PET-OMat-S (machine-learned potential) predicts that AgAu2N (space group P4/mmm) (+1% equibiaxial strain in (001)) (remark: without LO-TO splitting) has an ω_max(Γ) of 439 cm^-1.